Task: estimate the HSE06+D3(BJ) result for GaSe (Fm-3m, cubic).
Answer: calculated band gap 0.0 eV
Experimentally, GaSe (phase not stated) has a band gap of 2.0 eV.